{"formula": "BaGe2Ru2", "sg": "No. 139", "xc": "PBEsol", "formation energy from the elements [eV/atom]": -0.45}
{"formula": "GeSi7Ta4", "sg": "No. 153", "xc": "r2SCAN", "bulk modulus K [GPa]": 192}
{"formula": "β-calcium metasilicate", "sg": "No. 2", "xc": "Boltzmann equation in r²SCAN", "wave-like tunneling fraction of the lattice thermal conductivity at 600 K from the Boltzmann transport equation with r2SCAN [%]": 31.00, "max-to-min anisotropy ratio of the phonon thermal conductivity at 600 K from r²SCAN BTE calculations": 1.75, "lattice thermal conductivity along the least conductive direction at 600 K (BTE, r2SCAN) [W m-1 K-1]": 2.01, "r2SCAN Boltzmann-equation mean phonon linewidth relative to frequency at 600 K [%]": 4.30, "average lattice thermal conductivity at 600 K (r2SCAN) [W m-1 K-1]": 2.7}
{"formula": "AsCuTe", "sg": "No. 62", "xc": "HSE06", "cell volume per atom [Å^3/atom]": 25.0}
{"formula": "BaCu2O4", "sg": "No. 65", "xc": "r²SCAN+rVV10", "bulk modulus K [GPa]": 73}
{"formula": "LiZrSe2", "sg": "P-3m1", "case": "(0001) surface", "xc": "r2SCAN", "surface energy γ [J/m2]": 0.53}
{"formula": "Bi4O13Pt4", "sg": "No. 216", "xc": "r²SCAN, intrinsic part, bands filled at 300 K", "σSH (r2SCAN) [ħ/e S/cm]": 28, "σSH (r2SCAN, spin ∥ spin current) [ħ/e S/cm]": 0}
{"formula": "Ga2Mg5Zn(411) slab", "sg": "No. 140", "xc": "r2SCAN", "surface energy γ [J/m2]": 0.73}
{"formula": "β-calcium tetraborate", "case": "temperature: 300", "xc": "HSE06", "κph at 300 K along the most thermally conductive direction, from the BTE at the HSE06 level [W m-1 K-1]": 9.90, "directionally averaged lattice thermal conductivity κL of the isotopically pure crystal at 300 K from the HSE06 phonon BTE [W m-1 K-1]": 8.78, "τ_4ph⁻¹/τ_tot⁻¹ for heat-carrying phonons at T = 300 K (HSE06, Boltzmann equation) [%]": 8.0, "Λ50 at 300 K (phonon BTE, HSE06) [nm]": 10.0, "HSE06 lattice thermal conductivity in the a direction at 300 K from the phonon BTE [W m-1 K-1]": 5.82, "bb component of the lattice thermal conductivity tensor at 300 K (BTE with HSE06 force constants) [W m-1 K-1]": 9.83}
{"formula": "AgCuSiTe3", "sg": "No. 9", "xc": "HSE06", "calculated minimum direct band gap [eV]": 1.34}
{"formula": "Bi6O24PaSbSr8", "sg": "No. 2", "xc": "HSE06", "cell volume per atom [Å^3/atom]": 15.4}
{"formula": "HfMoTaTc", "sg": "No. 216", "xc": "r2SCAN", "bulk modulus K [GPa]": 218}